Simulation summary

r2SCAN+U run on Mg4Mo3O12 (Pnma) finished: net magnetic moment μ = 0.00 μB per atom
r²SCAN run on Ni2SbTe (P-3m1, trigonal) finished: net magnetic moment μ = 0.00 μB per atom
r²SCAN run on LiRu9 intermetallic (P-6m2, hexagonal) finished: net magnetic moment μ = 0.00 μB per atom
r2SCAN+rVV10 run on PuO2(SO4) (P21/c, monoclinic) (remark: the magnetic order is undecided) finished: net magnetic moment μ = 0.25 μB per atom